Computed values

compound  space group  case  method  remark  result
w-aluminum nitride  -  Pt incorporated on the Al sublattice, charge 0, spin 3/2, about C3v symmetry, nucleus: N with 3 Al at 1.87 Å and 1 Pt at 2.10 Å, 2.1 Å from the atom with the most spin  PBEsol on HSE06 geometries  -  isotropic part of the nitrogen-14 hyperfine tensor 5.41 MHz; ¹⁴N dipolar HFCC A_dip (A∥ = A_iso + 2A_dip) 2.67 MHz; ¹⁴N quadrupole coupling constant e²qQ/h 2.48 MHz; net spin within the atom's Voronoi cell 0.268 electrons
wurtzite gallium(III) nitride  P6_3mc, no. 186  defect pair of Li incorporated on the Ga sublattice and Si incorporated on the Ga sublattice, charge 0, spin 1/2, about Cs symmetry, nucleus: N with 3 Ga at 1.94 Å, with the most spin  r²SCAN on HSE06 geometries  in a test radical the isotropic part was over 25% off the all-electron value  isotropic part of the nitrogen-14 hyperfine tensor 50.2 MHz; ¹⁴N dipolar HFCC A_dip (A∥ = A_iso + 2A_dip) 33.8 MHz
cubic boron nitride  -  Cr incorporated on the B sublattice, charge 0, spin 3/2, about C2v symmetry, nucleus: N with 4 B at 1.53 to 1.57 Å, 3.99 Å from the atom with the most spin, mean of 2 alike  HSE06 hybrid DFT  -  isotropic part of the nitrogen-14 hyperfine tensor 1.96 MHz; ¹⁴N dipolar HFCC A_dip (A∥ = A_iso + 2A_dip) 0.25 MHz; ¹⁴N quadrupole coupling constant e²qQ/h -0.58 MHz; EFG asymmetry parameter η 0.06; net spin within the atom's Voronoi cell 0.010 electrons; site-projected net spin of s character (PAW sphere) 0.002 electrons